Calculated properties

Task: estimate the DFT-r2SCAN result for Sc2Ag3Sn3 [Pmmm, #47].
Answer: mean Bader basin volume (Sc) 12.2 Å³, mean Bader basin volume (Ag) 21.1 Å³ and mean Bader basin volume (Sn) 25.9 Å³

Q: What does r2SCAN+rVV10 give for C19H16F4O [P-1]?
A: The mean Bader basin volume (C) is 9.6 Å³, the mean Bader basin volume (H) is 6.7 Å³, the mean Bader basin volume (O) is 13.3 Å³ and the mean Bader basin volume (F) is 15.7 Å³.

Task: estimate the r2SCAN+rVV10 result for Tl2Sr3Cl8 [C2/m].
Answer: mean Bader basin volume (Tl) 33.6 Å³, mean Bader basin volume (Sr) 18.9 Å³ and mean Bader basin volume (Cl) 36.9 Å³

Task: estimate the r2SCAN+U result for PbZnCoF6 [P-31c, #163].
Answer: mean Bader basin volume (Pb) 22.3 Å³, mean Bader basin volume (Zn) 8.6 Å³, mean Bader basin volume (Co) 9.2 Å³ and mean Bader basin volume (F) 15.0 Å³

Q: What does DFT-r2SCAN give for Y(TeO3)F [P21/m, #11]?
A: The mean Bader basin volume (Y) is 12.3 Å³, the mean Bader basin volume (Te) is 24.2 Å³, the mean Bader basin volume (O) is 17.1 Å³ and the mean Bader basin volume (F) is 18.2 Å³.

Q: What does DFT-r2SCAN give for LaNbRh2Sb2 [Pmn21]?
A: The mean Bader basin volume (La) is 22.1 Å³, the mean Bader basin volume (Nb) is 15.7 Å³, the mean Bader basin volume (Rh) is 21.6 Å³ and the mean Bader basin volume (Sb) is 27.5 Å³.

Task: estimate the DFT-r2SCAN result for Au2Zn7 [P-3m1, #164].
Answer: mean Bader basin volume (Au) 21.0 Å³ and mean Bader basin volume (Zn) 13.0 Å³

Task: estimate the DFT-r2SCAN result for YbIrSn [P-62m, #189].
Answer: mean Bader basin volume (Yb) 15.2 Å³, mean Bader basin volume (Ir) 26.3 Å³ and mean Bader basin volume (Sn) 20.9 Å³

Q: What does DFT-r2SCAN give for K2TiF6 [P-3m1]?
A: The mean Bader basin volume (K) is 18.4 Å³, the mean Bader basin volume (Ti) is 6.4 Å³ and the mean Bader basin volume (F) is 14.4 Å³.

Task: estimate the DFT-r2SCAN result for Ir4PtIn5 [P4/mmm, #123].
Answer: mean Bader basin volume (Pt) 20.6 Å³, mean Bader basin volume (Ir) 19.8 Å³ and mean Bader basin volume (In) 13.9 Å³

Task: estimate the DFT-r2SCAN result for Nb3Ru4Zn [P4/mmm].
Answer: mean Bader basin volume (Nb) 12.8 Å³, mean Bader basin volume (Ru) 17.8 Å³ and mean Bader basin volume (Zn) 11.5 Å³

Task: estimate the DFT-r2SCAN result for CeCo3B2 [P6/mmm].
Answer: mean Bader basin volume (Ce) 16.7 Å³, mean Bader basin volume (Co) 10.8 Å³ and mean Bader basin volume (B) 8.4 Å³

Q: What does r2SCAN+U give for ZnCoF4 [P21/c, #14]?
A: The mean Bader basin volume (Zn) is 8.6 Å³, the mean Bader basin volume (Co) is 9.3 Å³ and the mean Bader basin volume (F) is 13.0 Å³.

Q: What does r2SCAN+rVV10 give for C4H2Cl2O3 [P-1]?
A: The mean Bader basin volume (C) is 7.0 Å³, the mean Bader basin volume (H) is 3.6 Å³, the mean Bader basin volume (O) is 15.0 Å³ and the mean Bader basin volume (Cl) is 30.2 Å³.

Q: What does DFT-r2SCAN give for Pd8BiSe2 [P-1, #2]?
A: The mean Bader basin volume (Pd) is 16.6 Å³, the mean Bader basin volume (Bi) is 20.5 Å³ and the mean Bader basin volume (Se) is 16.5 Å³.

Q: What does DFT-r2SCAN give for Y2RuInC [P4/mmm]?
A: The mean Bader basin volume (Y) is 15.6 Å³, the mean Bader basin volume (Ru) is 23.6 Å³, the mean Bader basin volume (In) is 31.2 Å³ and the mean Bader basin volume (C) is 13.1 Å³.